{"compound": "the product complex of the gas-phase silylation Pt(acac)2 + SiH2Cl2 → Pt(SiHCl2)(acac) + Hacac", "system": "singlet; Hacac: acetylacetone (enol), acac: acetylacetonate", "method": "ωB97X-D3(BJ)", "length of the Pt–O bond that is cleaved in the reaction [Å]": 2.02, "MBO of the Pt–O bond that breaks in the reaction": 0.50, "length of the H–Si bond that is cleaved in the reaction [Å]": 3.15, "MBO of the H–Si bond that breaks in the reaction": 0.00, "r(Pt–Si) for the bond made in the reaction [Å]": 2.26, "bond order (Mayer) of the Pt–Si bond formed on going from reactants to products": 1.10}
{"compound": "the gas-phase protolysis PtF6 + CH3CH2OH → Pt(CH3CH2O)F5 + HF", "method": "ωB97X-D3(BJ)", "newly formed Pt–O bond distance in product 1 [Å]": 1.99, "Mayer bond order between the newly bonded Pt and O atoms in the first product": 0.62, "charge on Pt in the first product from Hirshfeld population analysis [e]": 0.91, "length of the new hydrogen–fluorine bond in the second reaction product [Å]": 0.93, "Mayer bond index for the H-F bond formed in the second product": 0.97}
{"compound": "gas-phase ligand metathesis Pt(acac)2 + SiCl₄ → Pt(acac)Cl + SiCl₃OC(CH₃)(CHC(CH₃)(O))", "system": "acac: acetylacetonate", "method": "ωB97X-D3(BJ)", "r(Pt–O) of the reacting bond in the first reactant [Å]": 1.99, "BO_Mayer(Pt–O) of the reacting bond in reactant 1": 1.21, "Pt Hirshfeld charge (first reactant) [e]": 0.34, "length of the reacting Si–Cl bond in the second reactant [Å]": 2.02, "Mayer bond order (MBO) of the reactive Si–Cl bond in the second reactant": 1.25, "charge on the silicon centre in the second reactant by Hirshfeld partitioning [e]": 0.34}